Pd8In2Ga (space group Immm) / DFT-r2SCAN / permittivity at 633 nm (ε1) -9.1 / permittivity at 633 nm (ε2) 17
ZrCo5B2 (space group Immm) / DFT-r2SCAN / permittivity at 633 nm (ε1) -0.05 / permittivity at 633 nm (ε2) 25